In experiments on HgGa2S4 (I-4), the density is 4.95 g/cm³ (chalcopyrite type). r2SCAN+rVV10 gives defect chalcopyrite mercury thiogallate a theoretical density of 4.97 g/cm3, an energy above the convex hull of competing phases of -26 meV atom⁻¹ and an E_coh of 3.41 eV per atom.
DFT-r2SCAN gives AlAsO3 (R-3) a theoretical density of 3.81 g/cm3, an energy above the convex hull of competing phases of -2 meV atom⁻¹ and an E_coh of 5.29 eV per atom.
In experiments on TiO2 (P42/mnm), the density is 4.23 g/cm³ (rutile, natural mineral). r2SCAN+U gives rutile titanium dioxide (P4₂/mnm, tetragonal) a theoretical density of 4.23 g/cm3 and an energy above the convex hull of competing phases of 8 meV atom⁻¹.
When BaSi2 (Pnma) is measured, the density is 3.54 g/cm³ (orthorhombic BaSi2 type). DFT-r2SCAN predicts that orthorhombic barium disilicide (Pnma, orthorhombic) has a theoretical density of 3.63 g/cm3, an energy above the convex hull of competing phases of -30 meV atom⁻¹ and an E_coh of 4.25 eV per atom.
r2SCAN0 gives Ba₁₆O₁₅Se (Im3̄m, cubic) a theoretical density of 5.94 g/cm3 and an energy above the convex hull of competing phases of 58 meV atom⁻¹.
As measured, Cs2MoO4 (Pnma) has a density of 4.38 g/cm³ (orthorhombic, 298 K). DFT-r2SCAN gives orthorhombic caesium molybdate a theoretical density of 4.35 g/cm3, an energy above the convex hull of competing phases of -165 meV atom⁻¹ and an E_coh of 4.91 eV per atom.
DFT-r2SCAN gives Ni₃SiZr₂ (P6₃/mmc, hexagonal) a theoretical density of 7.66 g/cm3, an energy above the convex hull of competing phases of 52 meV atom⁻¹, an E_coh of 5.63 eV per atom and a density of states at the Fermi level of 0.77 per eV per atom.
DFT-r2SCAN gives Ag₁₆O₄₈Ta₁₅W (R3̄, rhombohedral) a theoretical density of 9.25 g/cm3, an energy above the convex hull of competing phases of 23 meV atom⁻¹, an E_coh of 6.06 eV per atom and a density of states at the Fermi level of 0.08 per eV per atom.
DFT-r2SCAN predicts that Al₂O₅V (C2/c, monoclinic) has a theoretical density of 4.18 g/cm3, an energy above the convex hull of competing phases of 47 meV atom⁻¹ and an E_coh of 6.27 eV per atom.
DFT-r2SCAN predicts that CaPdZn (Imma, orthorhombic) has a theoretical density of 6.22 g/cm3, an E_coh of 3.15 eV per atom and a density of states at the Fermi level of 0.535 per eV per atom.
DFT-r2SCAN predicts that CdHf₂N (P6₃/mmc, hexagonal) has a theoretical density of 11.97 g/cm3, an E_coh of 5.66 eV per atom and a density of states at the Fermi level of 0.333 per eV per atom.
DFT-r2SCAN gives LuRbSe₂ (R3̄m, rhombohedral) a theoretical density of 5.90 g/cm3, an energy above the convex hull of competing phases of -177 meV atom⁻¹ and an E_coh of 4.49 eV per atom.
DFT-r2SCAN gives ZrAs₂ (zirconium diarsenide) (Pnma, orthorhombic) a theoretical density of 6.95 g/cm3, an energy above the convex hull of competing phases of -71 meV atom⁻¹, an E_coh of 4.77 eV per atom and a density of states at the Fermi level of 0.12 per eV per atom.
DFT-r2SCAN predicts that chalcopyrite In₀.₅Ga₀.₅P has a theoretical density of 4.48 g/cm3, an energy above the convex hull of competing phases of 12 meV atom⁻¹ and an E_coh of 3.44 eV per atom.
r2SCAN+rVV10 gives AgInPo₄Zn₂ (I4̄2m, tetragonal) a theoretical density of 7.30 g/cm3 and an E_coh of 2.56 eV per atom.
r2SCAN+U+rVV10 predicts that Ni2SbAsO6 (P-1) has a theoretical density of 6.29 g/cm3 and an energy above the convex hull of competing phases of 145 meV atom⁻¹.
DFT-r2SCAN predicts that NbIr8As23 (Pm) (no spin) has a theoretical density of 8.93 g/cm3 and an E_coh of 4.48 eV per atom.
Measurements on ZnAl2Te4 (I-4) find a density of 4.9 g/cm³. r2SCAN+rVV10 predicts that ZnAl₂Te₄ (zinc aluminum telluride) (I4̄, tetragonal) has a theoretical density of 4.91 g/cm3, an energy above the convex hull of competing phases of -24 meV atom⁻¹ and an E_coh of 3.29 eV per atom.
Measurements on TiN (Fm-3m) find a cohesive energy of 305 kcal/mol, or 6.61 eV per atom. Measurements on TiN (cubic, Fm-3m) find a density of 5.44 g/cm³ (theoretical (X-ray) density). DFT-r2SCAN predicts that TiN (titanium nitride) (nonmagnetic calculation) has a theoretical density of 5.42 g/cm3, an E_coh of 6.67 eV per atom and a density of states at the Fermi level of 0.407 per eV per atom.
DFT-r2SCAN predicts that Ir₃Sc₂Si₄ (Cmce, orthorhombic) has a theoretical density of 9.48 g/cm3, an energy above the convex hull of competing phases of 45 meV atom⁻¹, an E_coh of 6.33 eV per atom and a density of states at the Fermi level of 0.38 per eV per atom.
As measured, Cu2MgSnSe4 (I-42m) has a density of 5.188 g/cm³ (tetragonal, directly measured density). r2SCAN+rVV10 predicts that Cu₂MgSnSe₄ (copper magnesium tin selenide) (I4̄2m, tetragonal) has a theoretical density of 5.13 g/cm3, an energy above the convex hull of competing phases of 29 meV atom⁻¹ and an E_coh of 3.65 eV per atom.
r2SCAN+rVV10 predicts that MgHfO₃ (magnesium hafnate) (R3̄, rhombohedral) has a theoretical density of 7.33 g/cm3, an energy above the convex hull of competing phases of 65 meV atom⁻¹ and an E_coh of 6.87 eV per atom.
DFT-r2SCAN predicts that Cs2K4Zn2O5 (C2/m) has a theoretical density of 3.85 g/cm3, an energy above the convex hull of competing phases of -13 meV atom⁻¹ and an E_coh of 3.10 eV per atom.
r2SCAN+U gives Mn₆NaO₂₄P₇ (P2₁/m, monoclinic) a theoretical density of 3.52 g/cm3 and an energy above the convex hull of competing phases of -3 meV atom⁻¹.